Computed values

r2SCAN hyperfine tensor predicts that the neutral VV center in 3C-SiC with two back Sn atoms under (−0.35, −0.35, +0.5)% strain has a dipolar part b of the ¹³C hyperfine tensor at C1 of 21.3 MHz.